Computed values

compound & symmetry & case & theory & remark & result \\
\hline
a-SiO₂ (4.1 OH/nm²) & - & reaction O-H* + HfCp(NMe2)3 → O-Hf(C5H5)(NMe2)2* + HNMe2 (HfCp(NMe2)3 = (cyclopentadienyl)tris(dimethylamido)hafnium) at a full inhibitor layer of trimethoxy(phenyl)silane (bound by SiPh(OMe)3 + H* → SiC8H11O2* + CH4O; 2.1 per nm²), less one molecule per cell,, 1.45 nm² cell & r2SCAN+rVV10 & one patch of a glass that a learned potential made; the reference layer relaxed to a lower form; the slab has a lower form & Bader charge of the reacting O atom at the transition state -1.54 e; Bader charge of the reacting H atom at the transition state 0.60 e; Bader charge of the reacting Hf atom at the transition state 2.36 e; Bader charge of the reacting N atom at the transition state -1.22 e \\
AlN(0001) with 0.75 F per top-layer Al atom & - & surface Al atom (bonded to 3 N, and to Cl of the adsorbate; 1.7 Å below the adsorbate-free surface's top heavy atom) beside reacted AlMe2Cl (split into C2H6Al (on Al and F) and Cl (on Al)), coverage 1.00 per nm² & r2SCAN on r2SCAN+rVV10 geometries & the slab has an unscreened polarization field; other products may be lower & Bader atomic charge q(Al) in the electronic ground state 2.40 e; QTAIM charge of Al in the presence of the core hole, including the hole's charge 2.65 e \\
reaction H2* → 2 H* on Si-terminated C49-TiSi2(021) (axes a < c < b) & - & - & harmonic transition-state theory on RPBE//rev-vdW-DF2 & DFT didn't follow the whole path & log10(k1/s⁻¹), forward step, T = 200 °C 7.2; log10(k1/s⁻¹), forward step, T = 300 °C 7.7; log10(k1/s⁻¹), forward step, T = 400 °C 8.1; log10 of the reverse reaction rate per site in s⁻¹ at unit coverages and 300 °C 6.5; base-10 logarithm of the reactive sticking coefficient at 300 °C -3.8 \\
reaction CH3C* → CH3* + C* on Sc/Si-terminated ScSi(010) (axes c < a < b) & - & - & RPBE//rev-vdW-DF2 & not checked against measurements; the program warned about an electronic state & ΔE_rxn (species adsorbed separately) 0.45 eV \\
a-Al₂O₃ (7.2 F/nm²) & - & surface Al atom (bonded to F and 3 O; 1.6 Å below the adsorbate-free surface's top heavy atom) beside intact adsorbed HCl, coverage 0.90 per nm² & PBEsol ΔSCF on r2SCAN+rVV10 geometries & its lab check passed, but had no case like this; one small patch, and a learned potential made the glass; the surface is metastable, as it has a lower form; a bond of the surface opens & EB(Al 2p3/2) − EB(substrate Al 2p3/2) -0.14 eV \\
the reaction Mo(N(CH3)2)2(NH2)* → Mo(N(CH3)2)(NH2)* + N(CH3)2* on Mo/N-terminated β-Mo2N(001) & - & - & optB88-vdW//rev-vdW-DF2 & this method puts whole depositions too far uphill & ΔE_rxn (species adsorbed separately) -0.10 eV \\
gas-phase negative ion formation via e⁻ + Mo(O)H → MoO⁻ + H & - & - & PBE0-D3(BJ)//ωB97X-D3(BJ) & not checked against measurements; a ground state's spin is unsure & thermochemical threshold at 0 K 1.91 eV \\
SiF₂CH₃* → SiFCH₃* + F* on Co/Si-terminated CoSi(100) & - & - & rev-vdW-DF2 & this method missed its lab check; no saddle was found on the path; the top lies below the separated reactants or products & energy barrier of the proposed pathway from the adsorbed reactant 0.34 eV \\
O_i in an m-HfO₂(001) stack with TaC(001) electrodes on both sides & - & 7.9 Å from the electrode's outer plane at interface 1, in the monoclinic HfO2, 7.5×10¹³ per cm² & HSE06 & one site in one model; the defect moves or rebonds away from this site; includes a wider rearrangement of the stack; a lone defect's would differ; only one void was searched; not checked against measurements & defect formation energy for electrons exchanged with the electrode Fermi level, with respect to O₂ molecules -4.27 eV \\
clean W(110) & - & reaction HfCl4 → HfCl3* + Cl* at a full inhibitor layer of trimethoxy(phenyl)silane (bound by SiPh(OMe)3 → SiC9H13O3* + ½ H2; 1.3 per nm²), less one molecule per cell,, 1.48 nm² cell, gas at 10 Pa & transition-state theory on rev-vdW-DF2//r2SCAN+rVV10 & not checked against measurements; the product can fall back, so it assumes a further step that takes 1 s; with estimated vibrations & log₁₀ of the net reaction rate per surface site (s⁻¹) at 150 °C, side reactions ignored 0.4; log₁₀ of the net reaction rate per surface site (s⁻¹) at 250 °C, side reactions ignored 0.4; log₁₀ of the net reaction rate per surface site (s⁻¹) at 350 °C, side reactions ignored 0.4 \\
clean Mo(110) & - & reaction Ru(C6H6)(chd) → Ru(C6H6)* + chd* (Ru(C6H6)(chd) = (benzene)(1,3-cyclohexadiene)ruthenium), 1.12 nm² cell & r2SCAN+rVV10 & this method missed its lab check on barriers; from a constrained structure, not a true saddle & transition-state energy relative to the separated reactants -4.21 eV \\
2H-WS2 & P63/mmc & Ba on W's site & HSE06 & - & maximum stable charge state, q_max 0.00 e; lowest stable charge state -2 e \\
disilicon dinitride oxide (Si₂N₂O) & Cmc2₁ & Cu substitutional on Si, charge -1, spin 1, about C1 symmetry, nucleus: N with 2 Si at 1.67 Å and 1 Cu at 1.87 Å, 1.87 Å from the atom with the most spin & PBEsol on HSE06 geometries & - & ¹⁴N isotropic hyperfine coupling constant 4.82 MHz; nitrogen-14 anisotropic hyperfine parameter (A∥ − a)/2 4.65 MHz; ¹⁴N nuclear quadrupole coupling constant -1.47 MHz; site spin magnetisation (Voronoi-cell integration) 0.197 electrons \\
zinc(II) oxide (ZnO) & P6₃mc & glide on (0001) with slip vector 1/3[11̄00], in the glide set, under 3% tensile strain along the plane's normal, counting the work against that constant stress & r2SCAN & - & Burgers vector magnitude of the slip 1.868 Å \\
tantalum trialuminide (Al₃Ta) & I4/mmm & (103) surface plane, outer planes as cut: Ta/Al/Al/Al at depths of 0.0/0.6/1.1/1.7 Å, axes: 3.8 × 3.8 × 8.6 Å & r2SCAN+rVV10//rev-vdW-DF2 & not checked against measurements & specific surface energy (at mid-range chemical potentials) 3.30 J/m^2 \\
a-TiO₂ (4.1 OH/nm²) & - & reaction [C4H9S]* + Ru(tmm)(CO)3 → [C4H9S]Ru(tmm)(CO)2* + CO (Ru(tmm)(CO)3 = tricarbonyl(trimethylenemethane)ruthenium) at a full inhibitor layer of butanethiol (bound by BuSH + OH* → C4H9S* + H2O; 2.7 per nm²), 1.46 nm² cell, gas at 10 Pa & transition-state theory on rev-vdW-DF2//r2SCAN+rVV10 & not checked against measurements; from a constrained structure, not a true saddle; one patch of a glass that a learned potential made; with estimated vibrations & Arrhenius activation energy of the reaction from the adsorbed state at 250 °C 1.41 eV; log10 of the surface reaction rate constant relative to the adsorbed state, k in s⁻¹, T = 250 °C -0.8; lg(k_rev/s⁻¹), T = 250 °C 10.2; log10 of the reactive uptake coefficient at 250 °C -13.2 \\
atomic H adsorbed on bare β-Ga2O3(010) & - & coverage 0.73 per nm² & rev-vdW-DF2//r2SCAN+rVV10 & not checked against measurements; a self-trapped state could be lower; the gap nearly closes, so it's sensitive to the cell and method; the surface is metastable, as it has a lower form & adsorption energy E_ads (negative = exothermic) -2.89 eV; adsorption energy relative to ½ H₂ -0.46 eV \\
Rh(CH₂CHCH₂)* + O* -> Rh(CH₂CHCH)* + OH* on Rh (211) & - & - & rev-vdW-DF2 & this method missed its lab check & transition-state energy relative to the separately adsorbed reactants 1.24 eV \\
amorphous In₂O₃ (a-In₂O₃) & - & O atom (bonded to 4 In at 2.10 to 2.29 Å), defect-free, quenched sample 2 & LAK on r2SCAN geometries & such values missed their lab check; a learned potential made the glass; the sign means little, as η is near 1 & ¹⁷O quadrupole coupling C_Q (eQV_zz/h) 1.94 MHz \\
the aqueous cleavage of the Si-N bond of Si(NH2)2(OH)-NHSiH3 (a cluster model of silicon nitride) by two HF & - & 3 further explicit waters, etchant at 1 mol/L, its parts already together, associative path & ωB97M-V/SMD//B3LYP-D4 & this method missed its lab check & electronic energy of INT3 (adduct) relative to the separated reactants -195.0 kJ mol⁻¹; electronic energy of the fourth transition state (hydrogen transfer) relative to the isolated reactants -148.6 kJ mol⁻¹; electronic energy of INT4 (adduct) relative to the separated reactants -153.5 kJ mol⁻¹; electronic energy of the fifth transition state relative to the separated reactants (H transfer) -140.2 kJ/mol; ΔE_elec of the adduct Int5 relative to infinitely separated reactants -154.4 kJ mol⁻¹; electronic energy of the sixth transition state relative to the separated reactants (Si-N breaks) -137.2 kJ/mol \\
the gas-phase ion-pair formation e⁻ + InF2Cl → InF2⁺ + Cl⁻ + e⁻ & - & - & r2SCAN-D4//ωB97X-D3(BJ) & not checked against measurements & thermochemical threshold at 0 K 9.05 eV \\
indium(III) antimonide-I & - & Cr in an interstitial position, in the growth that favours it most, with chemical potentials relative to the elements of 0 eV for Cr & r2SCAN+rVV10 with HSE06 band edges & an unsure finite-size correction; a lower state may be missing; the defect may not keep this charge in a larger cell; not checked against measurements & defect formation energy of the +3 charge state for EF at the valence band edge 1.74 eV; defect formation energy of the +2 charge state for EF at the valence band edge 1.09 eV \\
isolated Tc⁰–Bi⁰ atom pair & - & lowest electronic state found, head-on collision, by centre-of-mass energy & scalar-relativistic LDA & not checked against measurements & minimum approach distance at an energy of 300 eV 1.001 Å; minimum approach distance at an energy of 1000 eV 0.750 Å; minimum approach distance at an energy of 3000 eV 0.549 Å \\
gaseous RuCl(OH)⁺ & - & quartet, cation of: chloro(hydroxo)ruthenium & ωB97M-V//ωB97X-D3(BJ) & the doublet is spin-contaminated, so the true gap may differ much & doublet–quartet electronic energy gap (ED − EQ) 0.45 eV \\